First-principles data

Within DFT (PBE), a neutral Rh monovacancy in Rh$_{2}$LiSi$_{2}$ (No. 127) (30-atom supercell) is found to have a DOS within ~0.4 eV of E$_{F}$ of 0.286 states/eV per atom.
The neutral N interstitial in C15 Ir$_{2}$Sr (24-atom supercell) was studied in DFT (r2SCAN), where its largest displacement of a host atom equals 0.340 angstrom.
A sheet of H2ZnO2 (P-3m1) (1 layer) was studied in PET-MAD-S 1.6+D3(BJ) (machine-learned potential), where its cleavage energy equals 0.61 J/m^2.
a (11-20)-oriented ordered Cd$_{0.5}$Zn$_{0.5}$S surface (No. 160) (t$_{film}$ = 3.9 Å) was studied in hybrid DFT (HSE06), where its ionization potential (IP) equals 6.82 eV.